Relaxed structures from a DFT study of a Ge dangling bond (backed by three Ge) near the interface of SiO2 on Ge(001)

They can include metastable forms and reference structures, such as a clean host or a free molecule. Learned potentials proposed many of the starting structures, and made any amorphous part.

A reaction's end (FGe96H4O71Si30, net moment 1 μB), relaxed in r2SCAN:
202
Lattice="11.3532 0 0 0 11.3532 0 -0.0758 -0.4005 28.642" pbc="T T T"
O 11.333 5.705 0.372
O 5.653 11.221 0.378
Ge 9.814 10.108 0.647
Ge 6.936 6.86 0.806
Ge 10.277 4.379 0.887
Ge 3.681 3.731 0.966
Ge 4.509 10.051 1.043
Ge 6.687 1.129 1.074
Ge 2.025 1.862 1.067
Ge 1.139 6.795 1.154
Ge 8.436 5.465 2.164
Ge 11.171 8.581 2.157
Ge 0.069 2.732 2.277
Ge 5.659 8.345 2.312
Ge 8.443 11.284 2.281
Ge 5.45 2.756 2.373
Ge 2.732 5.477 2.42
Ge 2.853 11.3 2.354
Ge 9.822 7.026 3.585
Ge 1.335 9.846 3.642
Ge 9.909 1.335 3.659
Ge 7.033 4.114 3.67
Ge 4.2 6.95 3.714
Ge 7.102 9.78 3.72
Ge 4.217 1.268 3.877
Ge 1.337 4.105 3.865
Ge 8.467 2.72 5.098
Ge 5.644 5.547 5.119
Ge 11.235 5.62 5.1
Ge 2.749 8.402 5.079
Ge 8.483 8.365 5.137
Ge 11.304 11.252 5.102
Ge 2.781 2.695 5.241
Ge 5.674 11.182 5.176
Ge 9.848 4.175 6.529
Ge 1.343 6.992 6.535
Ge 7.039 6.97 6.549
Ge 4.178 9.789 6.539
Ge 9.901 9.81 6.534
Ge 1.336 1.283 6.59
Ge 7.079 1.289 6.555
Ge 4.229 4.143 6.574
Ge 11.277 2.75 7.945
Ge 5.603 8.375 7.947
Ge 5.642 2.707 7.976
Ge 2.777 5.564 7.953
Ge 8.444 5.561 7.98
Ge 11.302 8.406 7.983
Ge 2.77 11.214 7.972
Ge 8.481 11.219 7.963
Ge 4.201 1.278 9.381
Ge 9.883 1.317 9.357
Ge 1.364 4.136 9.382
Ge 7.047 4.134 9.403
Ge 4.199 6.971 9.38
Ge 9.87 6.976 9.403
Ge 1.358 9.822 9.413
Ge 7.022 9.799 9.358
Ge 5.614 -0.15 10.795
Ge 11.286 -0.071 10.795
Ge 2.779 2.694 10.801
Ge 8.469 2.696 10.792
Ge 5.611 5.548 10.802
Ge 11.305 5.55 10.809
Ge 2.8 8.4 10.791
Ge 8.427 8.405 10.803
Ge 7.05 1.261 12.193
Ge 4.214 4.102 12.21
Ge 9.9 4.086 12.214
Ge 1.387 6.997 12.192
Ge 7.005 6.983 12.235
Ge 4.196 9.804 12.248
Ge 9.825 9.89 12.184
Ge 1.357 1.298 12.262
Ge 11.299 8.503 13.502
Ge 5.653 2.655 13.606
Ge 2.805 5.541 13.589
Ge 8.451 5.514 13.561
Ge 2.751 -0.158 13.678
Ge 8.409 -0.11 13.705
Ge 11.295 2.695 13.716
Ge 5.577 8.385 13.704
Ge 9.922 6.997 14.807
Ge 4.186 1.281 15.042
Ge 7.082 4.072 15.002
Ge 1.342 4.226 15.066
Ge 4.138 6.958 15.111
Ge 1.344 9.767 15.116
Ge 6.977 9.798 15.149
Ge 9.848 1.279 15.167
Ge 0.374 6.189 16.206
Ge 3.047 3.018 16.302
Ge 5.49 5.311 16.338
Ge 8.699 8.467 16.27
Ge 8.793 3.071 16.438
Ge 2.232 7.859 16.36
Ge 5.531 -0.105 16.536
Ge 11.015 10.919 16.514
H 9.872 4.141 16.599
O 9.968 9.538 16.84
O 4.225 4.205 16.906
O 6.629 1 17.377
O 2.439 2.337 17.833
O 6.471 5.691 17.782
O 10.85 6.056 17.759
O 8.271 7.666 17.777
H 2.521 8.189 17.822
O 4.586 10.442 17.831
O 8.371 2.723 18.134
O 5.698 8.099 18.123
O 11.286 -0.001 18.222
Si 6.934 7.093 18.457
Si 7.039 1.948 18.625
O 1.264 4.516 18.728
Si 5.16 9.39 18.931
O 5.873 2.989 18.994
Si 2.206 3.273 19.127
Si 0.14 5.586 19.164
O 8.94 10.593 19.335
Si 10.544 10.739 19.532
O 3.556 3.92 19.702
O 6.397 10.007 19.741
O 0.813 6.87 19.889
O 11.058 9.25 19.889
O 7.275 1.11 19.98
O 4.046 8.888 19.972
O 10.385 4.898 20.101
O 7.257 7.029 20.063
Si 5.074 3.744 20.154
Si 7.628 10.91 20.215
O 1.567 2.414 20.338
O 5.593 5.223 20.457
O 10.838 0.367 20.784
Si 0.492 8.185 20.776
O 9.54 2.625 21.214
Si 6.873 5.882 21.154
Si 9.565 4.24 21.319
O 8.059 4.798 21.275
O 1.854 8.882 21.314
Si 3.393 8.396 21.358
O 3.365 6.771 21.479
O 5.146 2.986 21.585
O 1.664 4.551 21.839
O 7.865 10.641 21.784
Si 10.434 1.452 21.902
Si 1.606 2.904 21.887
O 11.051 7.676 22.102
Si 2.661 5.691 22.474
O 0.357 2.174 22.58
O 4.184 9.075 22.598
O 2.89 2.422 22.724
O 10.295 4.611 22.722
O 6.47 6.384 22.653
Si 4.251 3.272 22.908
O 9.658 0.685 23.099
Si 8.174 0.066 23.167
O 3.864 4.833 23.154
O 7.16 1.304 23.395
O 1.759 6.579 23.485
O 4.847 0.138 23.563
Si 0.354 7.4 23.565
Si 4.337 10 23.919
O 8.312 5.348 24.149
Si 5.783 1.269 24.23
O 5.081 2.719 24.16
Si 9.901 5.149 24.187
Si 7.047 6.323 24.176
O 0.609 8.838 24.243
O 7.954 10.372 24.375
O 10.671 6.542 24.452
O 7.526 7.807 24.56
O 2.893 10.173 24.603
O 5.477 9.385 24.905
Si 7.077 9.245 25.131
Si 1.616 9.493 25.308
O 10.208 4.131 25.41
O 6.115 5.735 25.393
O 6.078 1.004 25.811
O 8.284 2.439 26.068
O 0.782 10.565 26.197
O 2.195 8.313 26.256
H 4.279 3.304 26.59
Si 9.199 3.679 26.592
H 9.649 7.958 26.625
F 3.342 3.275 26.682
O 7.486 9.292 26.707
Si 6.872 2.044 26.763
O 5.974 3.44 26.816
Si 6.525 4.992 26.794
O 8.146 4.893 26.943
Si 8.639 8.509 27.555
Si 2.44 8.357 27.846
Si 0.794 10.851 27.797
O 9.941 3.234 27.945
O 1.661 0.832 28.061
O 5.917 5.729 28.107
O 7.188 1.5 28.229
O 3.944 8.827 28.189
O 10.723 -0.331 28.541
O 2.09 6.917 28.451
O 8.045 7.374 28.518
O 1.447 9.503 28.478

A reaction's end (FGe96H4O71Si30, net moment 1 μB), relaxed in r2SCAN:
202
Lattice="11.3532 0 0 0 11.3532 0 -0.0758 -0.4005 28.642" pbc="T T T"
O 0.003 5.698 0.372
O 5.658 11.221 0.38
Ge 9.826 10.119 0.637
Ge 6.944 6.864 0.807
Ge 10.285 4.382 0.882
Ge 3.694 3.735 0.977
Ge 4.519 10.046 1.044
Ge 6.703 1.124 1.067
Ge 2.037 1.86 1.079
Ge 1.148 6.801 1.159
Ge 8.442 5.464 2.162
Ge 11.175 8.586 2.155
Ge 0.073 2.732 2.275
Ge 5.669 8.343 2.317
Ge 8.451 11.28 2.282
Ge 5.464 2.753 2.366
Ge 2.743 5.484 2.424
Ge 2.864 11.294 2.358
Ge 9.829 7.026 3.583
Ge 1.341 9.844 3.644
Ge 9.916 1.332 3.659
Ge 7.041 4.112 3.669
Ge 4.211 6.952 3.72
Ge 7.112 9.777 3.723
Ge 4.228 1.268 3.876
Ge 1.345 4.105 3.863
Ge 8.475 2.719 5.098
Ge 5.654 5.545 5.122
Ge 11.243 5.621 5.1
Ge 2.756 8.402 5.083
Ge 8.491 8.363 5.14
Ge 11.312 11.252 5.104
Ge 2.79 2.695 5.24
Ge 5.684 11.182 5.177
Ge 9.856 4.175 6.529
Ge 1.349 6.992 6.539
Ge 4.186 9.79 6.54
Ge 9.908 9.809 6.537
Ge 1.344 1.283 6.591
Ge 7.087 1.289 6.558
Ge 4.236 4.142 6.577
Ge 7.047 6.969 6.552
Ge 11.284 2.75 7.947
Ge 5.61 8.375 7.949
Ge 5.648 2.706 7.979
Ge 2.784 5.564 7.956
Ge 8.452 5.56 7.982
Ge 11.308 8.406 7.987
Ge 2.777 11.214 7.975
Ge 8.488 11.218 7.966
Ge 4.207 1.278 9.385
Ge 9.889 1.318 9.36
Ge 1.369 4.136 9.385
Ge 7.054 4.133 9.406
Ge 4.204 6.972 9.383
Ge 9.876 6.976 9.407
Ge 1.364 9.822 9.417
Ge 7.028 9.799 9.362
Ge 5.619 -0.151 10.799
Ge 11.291 -0.07 10.798
Ge 2.784 2.693 10.804
Ge 8.474 2.695 10.797
Ge 5.616 5.547 10.804
Ge 11.31 5.55 10.814
Ge 2.805 8.401 10.796
Ge 8.432 8.405 10.808
Ge 7.053 1.261 12.198
Ge 4.218 4.102 12.213
Ge 9.904 4.087 12.219
Ge 1.391 6.998 12.198
Ge 7.01 6.982 12.239
Ge 9.829 9.891 12.188
Ge 1.361 1.299 12.267
Ge 4.2 9.805 12.254
Ge 11.303 8.505 13.508
Ge 5.654 2.652 13.611
Ge 2.809 5.54 13.593
Ge 8.453 5.513 13.567
Ge 2.755 -0.156 13.685
Ge 8.413 -0.109 13.71
Ge 11.299 2.696 13.721
Ge 5.58 8.383 13.708
Ge 9.924 6.998 14.811
Ge 7.081 4.07 15.006
Ge 4.186 1.283 15.053
Ge 1.347 4.226 15.071
Ge 4.142 6.957 15.116
Ge 1.346 9.77 15.124
Ge 9.851 1.282 15.172
Ge 6.979 9.798 15.153
Ge 0.377 6.19 16.207
Ge 3.047 3.02 16.32
Ge 5.491 5.308 16.344
Ge 8.702 8.47 16.275
Ge 8.792 3.071 16.445
Ge 2.234 7.859 16.364
Ge 5.53 -0.109 16.542
Ge 11.018 10.926 16.523
H 9.869 4.143 16.608
O 9.972 9.542 16.841
O 4.222 4.211 16.925
O 6.633 0.995 17.378
O 2.427 2.337 17.844
O 6.489 5.693 17.774
O 10.851 6.058 17.759
O 8.276 7.677 17.786
H 2.523 8.186 17.826
O 4.586 10.437 17.836
O 8.369 2.719 18.139
O 5.699 8.095 18.125
O 11.278 0.008 18.232
Si 6.939 7.094 18.459
Si 7.037 1.944 18.629
O 1.29 4.54 18.721
Si 5.158 9.383 18.937
O 5.868 2.981 18.995
Si 2.19 3.272 19.14
Si 0.144 5.586 19.163
O 8.938 10.59 19.347
Si 10.542 10.739 19.542
O 3.549 3.873 19.742
O 6.396 10.002 19.746
O 0.802 6.869 19.898
O 11.062 9.249 19.884
O 7.27 1.106 19.984
O 4.045 8.876 19.974
O 10.39 4.876 20.087
O 7.26 7.027 20.065
Si 5.078 3.734 20.165
Si 7.623 10.907 20.223
O 1.499 2.441 20.339
O 5.587 5.226 20.43
O 10.838 0.352 20.803
Si 0.489 8.188 20.78
Si 6.866 5.871 21.143
O 9.54 2.611 21.218
Si 9.559 4.226 21.301
O 8.055 4.786 21.253
O 1.854 8.879 21.319
Si 3.391 8.384 21.363
O 3.358 6.761 21.486
O 5.195 3.006 21.608
O 7.855 10.643 21.793
Si 10.434 1.443 21.916
Si 1.59 2.913 21.898
O 1.647 4.559 21.852
O 11.043 7.689 22.107
Si 2.651 5.686 22.492
O 0.352 2.167 22.601
O 6.464 6.358 22.647
O 4.187 9.066 22.599
O 2.91 2.406 22.656
O 10.283 4.611 22.706
Si 4.252 3.267 22.906
O 9.649 0.68 23.112
Si 8.163 0.063 23.18
O 3.86 4.825 23.154
O 7.153 1.301 23.414
O 1.761 6.608 23.486
O 4.851 0.125 23.577
Si 0.351 7.41 23.568
Si 4.335 9.989 23.921
Si 5.773 1.267 24.249
O 5.054 2.705 24.172
Si 9.886 5.158 24.162
O 8.3 5.328 24.152
Si 7.027 6.301 24.175
O 0.586 8.842 24.263
O 10.662 6.54 24.445
O 7.944 10.356 24.38
O 7.51 7.787 24.552
O 2.886 10.166 24.596
F 1.494 3.853 24.927
O 5.467 9.367 24.914
Si 7.069 9.225 25.131
H 0.62 3.783 25.258
Si 1.612 9.495 25.31
O 10.217 4.127 25.395
O 6.1 5.707 25.387
O 6.079 1.002 25.826
O 8.279 2.448 26.066
O 0.791 10.578 26.203
O 2.192 8.318 26.26
Si 9.179 3.691 26.589
H 9.648 7.934 26.628
O 7.481 9.26 26.707
Si 6.864 2.051 26.778
Si 6.511 4.976 26.798
O 5.995 3.435 26.888
O 8.15 4.92 26.924
Si 8.647 8.503 27.557
Si 2.448 8.362 27.848
Si 0.811 10.862 27.801
O 9.959 3.257 27.924
O 1.679 0.847 28.061
O 5.929 5.767 28.095
O 7.231 1.463 28.223
O 3.954 8.825 28.19
O 2.095 6.923 28.453
O 1.463 9.514 28.483
O 10.744 -0.314 28.553
O 8.08 7.397 28.571

A reaction's end (FGe96H4O71Si30, net moment 1 μB), relaxed in r2SCAN:
202
Lattice="11.3532 0 0 0 11.3532 0 -0.0758 -0.4005 28.642" pbc="T T T"
O 5.622 11.231 0.393
O 11.07 5.923 0.511
Ge 3.221 3.863 0.605
Ge 9.787 10.135 0.645
Ge 6.937 6.824 0.82
Ge 10.269 4.393 0.897
Ge 6.622 1.178 1.071
Ge 2.011 1.785 1.077
Ge 4.5 10.036 1.052
Ge 1.097 6.814 1.164
Ge 8.41 5.413 2.199
Ge 11.156 8.619 2.196
Ge 0.081 2.732 2.273
Ge 5.367 2.861 2.339
Ge 5.663 8.328 2.311
Ge 8.412 11.309 2.298
Ge 2.731 5.463 2.401
Ge 2.877 11.29 2.4
Ge 9.801 7.021 3.576
Ge 9.9 1.355 3.658
Ge 7.007 4.065 3.695
Ge 4.197 6.942 3.705
Ge 7.088 9.783 3.72
Ge 1.327 9.862 3.668
Ge 4.258 1.314 3.86
Ge 1.345 4.11 3.859
Ge 8.479 2.722 5.134
Ge 5.641 5.536 5.129
Ge 11.233 5.622 5.099
Ge 2.746 8.397 5.086
Ge 8.477 8.364 5.146
Ge 11.296 11.272 5.122
Ge 2.781 2.69 5.249
Ge 5.67 11.189 5.189
Ge 9.86 4.181 6.543
Ge 1.338 6.99 6.539
Ge 4.177 9.789 6.542
Ge 9.893 9.815 6.536
Ge 1.335 1.293 6.605
Ge 7.081 1.287 6.567
Ge 4.221 4.143 6.583
Ge 7.03 6.971 6.553
Ge 5.641 2.708 7.987
Ge 11.283 2.757 7.967
Ge 2.773 5.565 7.967
Ge 8.445 5.565 7.987
Ge 5.604 8.377 7.958
Ge 11.299 8.408 7.989
Ge 2.769 11.212 7.981
Ge 8.481 11.216 7.982
Ge 4.201 1.279 9.388
Ge 9.884 1.321 9.367
Ge 1.367 4.14 9.4
Ge 7.049 4.136 9.409
Ge 4.198 6.973 9.387
Ge 9.868 6.981 9.41
Ge 1.355 9.823 9.42
Ge 7.021 9.799 9.371
Ge 5.613 -0.147 10.807
Ge 11.287 -0.069 10.806
Ge 2.784 2.695 10.814
Ge 8.47 2.699 10.803
Ge 5.613 5.55 10.81
Ge 11.304 5.556 10.821
Ge 2.799 8.402 10.8
Ge 8.429 8.407 10.818
Ge 7.053 1.262 12.2
Ge 4.22 4.103 12.219
Ge 9.901 4.089 12.222
Ge 1.389 7 12.201
Ge 7.007 6.983 12.243
Ge 9.827 9.893 12.194
Ge 1.36 1.299 12.272
Ge 4.196 9.805 12.255
Ge 11.304 8.507 13.513
Ge 5.659 2.655 13.615
Ge 2.809 5.542 13.597
Ge 8.454 5.515 13.571
Ge 2.756 -0.156 13.689
Ge 8.412 -0.107 13.715
Ge 11.298 2.698 13.723
Ge 5.579 8.386 13.711
Ge 9.928 6.998 14.812
Ge 4.195 1.279 15.049
Ge 7.088 4.07 15.01
Ge 1.348 4.225 15.071
Ge 4.143 6.959 15.117
Ge 1.349 9.768 15.126
Ge 9.852 1.283 15.175
Ge 6.981 9.797 15.153
Ge 0.381 6.189 16.209
Ge 3.054 3.016 16.306
Ge 5.496 5.311 16.341
Ge 8.706 8.468 16.275
Ge 8.8 3.074 16.449
Ge 2.238 7.86 16.369
Ge 5.541 -0.107 16.544
Ge 11.021 10.924 16.521
H 9.877 4.144 16.609
O 9.971 9.544 16.843
O 4.229 4.207 16.908
O 6.651 0.99 17.378
O 2.447 2.327 17.832
O 6.484 5.689 17.78
O 10.855 6.05 17.758
O 8.28 7.667 17.78
H 2.529 8.189 17.83
O 4.598 10.441 17.839
O 8.38 2.72 18.143
O 5.706 8.095 18.126
O 11.294 0.003 18.227
Si 6.944 7.089 18.46
Si 7.049 1.94 18.63
O 1.268 4.503 18.723
Si 5.173 9.386 18.937
O 5.874 2.975 18.986
Si 2.213 3.264 19.126
Si 0.148 5.577 19.162
O 8.953 10.592 19.343
Si 10.557 10.735 19.538
O 3.563 3.918 19.693
O 6.415 9.999 19.743
O 0.827 6.861 19.881
O 11.074 9.243 19.877
O 7.282 1.104 19.986
O 4.06 8.887 19.978
Si 5.08 3.736 20.147
O 10.393 4.888 20.096
O 7.27 7.02 20.063
Si 7.641 10.905 20.224
O 1.582 2.403 20.339
O 5.605 5.214 20.445
O 10.856 0.355 20.793
Si 0.504 8.177 20.767
Si 6.883 5.87 21.149
O 9.555 2.615 21.216
Si 9.576 4.23 21.317
O 8.069 4.784 21.267
O 1.864 8.875 21.309
Si 3.404 8.393 21.363
O 3.378 6.768 21.478
O 5.152 2.978 21.577
O 1.679 4.542 21.83
O 7.878 10.634 21.792
Si 10.448 1.443 21.909
Si 1.619 2.896 21.887
O 11.06 7.666 22.088
Si 2.673 5.683 22.468
O 0.37 2.167 22.583
O 6.475 6.37 22.645
O 4.186 9.075 22.605
O 2.901 2.417 22.728
O 10.312 4.609 22.713
Si 4.266 3.264 22.906
O 9.671 0.675 23.105
O 3.875 4.825 23.149
Si 8.186 0.059 23.177
O 7.174 1.3 23.393
O 1.766 6.567 23.477
O 4.863 0.133 23.577
Si 0.364 7.394 23.553
Si 4.348 9.998 23.928
O 8.325 5.339 24.131
Si 5.801 1.269 24.24
O 5.094 2.714 24.157
Si 9.913 5.147 24.178
Si 7.058 6.313 24.167
O 0.628 8.834 24.219
O 10.676 6.546 24.442
O 7.964 10.366 24.386
O 7.54 7.801 24.537
O 2.904 10.173 24.617
O 5.487 9.371 24.908
Si 7.089 9.228 25.129
Si 1.621 9.485 25.299
O 10.23 4.132 25.398
O 6.129 5.727 25.382
O 6.113 1.003 25.812
O 8.326 2.435 26.087
O 0.765 10.548 26.18
O 2.19 8.305 26.253
Si 9.223 3.696 26.59
H 9.643 7.903 26.667
O 7.488 9.249 26.708
Si 6.899 2.051 26.769
O 6.034 3.439 26.838
Si 6.547 4.983 26.783
O 8.178 4.923 26.923
Si 8.634 8.484 27.578
Si 2.408 8.343 27.847
Si 0.768 10.828 27.779
O 9.976 3.274 27.944
O 1.66 0.785 28.057
O 5.941 5.752 28.084
O 7.21 1.461 28.226
H 4.256 3.536 28.22
O 3.908 8.814 28.209
F 1.721 3.946 28.258
O 2.037 6.905 28.442
O 10.7 -0.321 28.522
O 1.401 9.479 28.47
O 8.048 7.407 28.608

A reaction's end (FGe96H4O71Si30, net moment 1 μB), relaxed in r2SCAN:
202
Lattice="11.3532 0 0 0 11.3532 0 -0.0758 -0.4005 28.642" pbc="T T T"
O 11.331 5.695 0.379
O 5.63 11.215 0.37
Ge 9.816 10.116 0.64
Ge 6.935 6.852 0.804
Ge 10.264 4.375 0.888
Ge 6.707 1.1 1.033
Ge 4.5 10.038 1.043
Ge 1.947 1.806 1.122
Ge 3.567 3.684 1.121
Ge 1.117 6.805 1.153
Ge 8.432 5.468 2.169
Ge 11.157 8.586 2.162
Ge 0.025 2.735 2.313
Ge 5.488 2.74 2.33
Ge 5.647 8.328 2.312
Ge 8.43 11.265 2.285
Ge 2.847 11.275 2.377
Ge 2.676 5.506 2.471
Ge 9.814 7.025 3.593
Ge 9.878 1.323 3.677
Ge 7.025 4.116 3.668
Ge 4.189 6.953 3.733
Ge 1.323 9.833 3.66
Ge 7.083 9.769 3.723
Ge 4.222 1.287 3.857
Ge 1.304 4.108 3.898
Ge 8.445 2.718 5.109
Ge 5.633 5.54 5.126
Ge 11.212 5.62 5.128
Ge 2.739 8.399 5.099
Ge 8.469 8.363 5.143
Ge 11.29 11.247 5.112
Ge 2.773 2.692 5.243
Ge 5.661 11.191 5.173
Ge 9.827 4.172 6.543
Ge 4.168 9.796 6.542
Ge 9.889 9.804 6.543
Ge 1.329 1.279 6.593
Ge 7.064 1.286 6.566
Ge 4.218 4.138 6.583
Ge 1.333 6.989 6.552
Ge 7.029 6.965 6.555
Ge 11.269 2.747 7.948
Ge 5.594 8.377 7.947
Ge 5.63 2.703 7.987
Ge 2.77 5.56 7.963
Ge 8.429 5.558 7.993
Ge 11.291 8.403 7.994
Ge 2.76 11.213 7.981
Ge 8.472 11.215 7.97
Ge 4.191 1.275 9.391
Ge 9.876 1.314 9.361
Ge 1.355 4.131 9.388
Ge 7.036 4.13 9.414
Ge 4.193 6.971 9.384
Ge 9.861 6.972 9.412
Ge 1.35 9.819 9.422
Ge 7.014 9.795 9.364
Ge 11.279 -0.073 10.802
Ge 2.771 2.691 10.809
Ge 8.463 2.693 10.798
Ge 5.603 5.548 10.809
Ge 11.299 5.546 10.816
Ge 2.794 8.397 10.798
Ge 8.42 8.403 10.811
Ge 5.607 11.2 10.801
Ge 7.045 1.257 12.198
Ge 4.207 4.1 12.216
Ge 9.895 4.082 12.22
Ge 1.383 6.992 12.198
Ge 7 6.98 12.242
Ge 9.82 9.887 12.189
Ge 1.351 1.295 12.269
Ge 4.191 9.8 12.254
Ge 11.295 8.499 13.506
Ge 5.649 2.652 13.609
Ge 2.801 5.538 13.598
Ge 8.448 5.511 13.566
Ge 2.749 -0.16 13.682
Ge 8.406 -0.112 13.71
Ge 11.292 2.693 13.722
Ge 5.573 8.382 13.71
Ge 9.92 6.993 14.812
Ge 4.185 1.277 15.047
Ge 7.08 4.067 15.005
Ge 1.341 4.221 15.073
Ge 4.138 6.955 15.118
Ge 1.343 9.762 15.117
Ge 9.846 1.276 15.172
Ge 6.977 9.794 15.152
Ge 0.373 6.186 16.21
Ge 3.048 3.014 16.309
Ge 5.493 5.308 16.343
Ge 8.699 8.464 16.276
Ge 8.793 3.069 16.441
Ge 2.23 7.856 16.365
Ge 5.535 -0.109 16.538
Ge 11.018 10.916 16.515
H 9.871 4.139 16.599
O 9.972 9.534 16.839
O 4.224 4.206 16.908
O 6.638 0.994 17.374
O 2.445 2.332 17.84
O 6.483 5.684 17.782
O 10.85 6.05 17.762
O 8.273 7.668 17.785
H 2.519 8.191 17.826
O 4.593 10.434 17.831
O 8.374 2.719 18.137
O 5.697 8.085 18.129
O 11.303 -0.006 18.22
Si 6.939 7.085 18.465
Si 7.043 1.942 18.626
O 1.271 4.512 18.726
Si 5.17 9.384 18.932
O 5.872 2.979 18.988
Si 2.213 3.272 19.132
Si 0.146 5.581 19.166
O 8.956 10.601 19.328
Si 10.559 10.738 19.532
O 3.563 3.924 19.7
O 6.419 9.997 19.727
O 0.82 6.866 19.886
O 11.066 9.246 19.887
O 7.278 1.103 19.98
O 4.059 8.894 19.979
O 10.396 4.888 20.104
O 7.267 7.019 20.069
Si 5.081 3.738 20.152
Si 7.642 10.904 20.21
O 1.578 2.416 20.346
O 5.608 5.214 20.456
O 10.859 0.364 20.783
Si 0.501 8.182 20.774
O 9.555 2.616 21.222
Si 6.886 5.87 21.16
Si 9.579 4.231 21.325
O 8.073 4.787 21.276
O 1.863 8.879 21.311
Si 3.403 8.394 21.361
O 3.377 6.769 21.475
O 5.153 2.976 21.58
O 1.677 4.55 21.846
O 7.884 10.626 21.776
Si 10.451 1.443 21.907
Si 1.619 2.903 21.897
O 11.063 7.672 22.101
Si 2.678 5.689 22.476
O 0.371 2.166 22.588
O 4.188 9.072 22.605
O 2.904 2.421 22.732
O 10.316 4.607 22.723
O 6.482 6.364 22.66
Si 4.269 3.266 22.91
O 9.675 0.665 23.097
O 3.884 4.83 23.148
Si 8.188 0.05 23.162
O 7.176 1.289 23.376
O 1.78 6.588 23.483
O 4.861 0.133 23.565
Si 0.37 7.403 23.564
Si 4.349 9.999 23.923
O 8.336 5.339 24.146
Si 5.806 1.263 24.228
O 5.103 2.712 24.157
Si 9.924 5.146 24.19
Si 7.058 6.297 24.186
O 0.618 8.845 24.238
O 7.966 10.35 24.366
O 10.691 6.543 24.452
O 7.527 7.787 24.567
O 2.906 10.175 24.613
O 5.486 9.377 24.907
H 1.755 3.947 25.135
Si 7.086 9.229 25.128
Si 1.623 9.497 25.306
O 10.241 4.133 25.414
O 6.131 5.693 25.393
O 6.127 0.982 25.795
O 8.339 2.419 26.058
O 0.793 10.577 26.195
O 2.185 8.312 26.257
Si 9.22 3.678 26.588
H 9.645 7.918 26.642
O 7.495 9.277 26.706
Si 6.919 2.023 26.753
Si 6.543 4.949 26.798
O 6.061 3.403 26.86
O 8.181 4.902 26.936
Si 8.643 8.5 27.561
Si 2.43 8.353 27.846
Si 0.795 10.856 27.794
O 9.958 3.227 27.948
O 1.658 0.841 28.08
F 3.659 3.725 28.093
O 5.949 5.736 28.095
O 7.267 1.407 28.194
O 3.935 8.815 28.192
O 10.728 -0.32 28.546
O 2.072 6.918 28.455
O 1.444 9.507 28.477
O 8.058 7.413 28.584
